At the HSE06 level, SnNiPoO (space group #129) shows a computed electronic band gap E_g with SOC included of 0.00 eV. At the r2SCAN level, SnAuSm (space group #186) shows an interband ε_2 at 0.5 eV of 1.5, an interband ε_2 at 0.75 eV of 9.6, an interband ε_2 at 1 eV of 20, an interband ε_2 at 1.25 eV of 15, an interband ε_2 at 1.5 eV of 16 and an interband ε_2 at 2 eV of 33.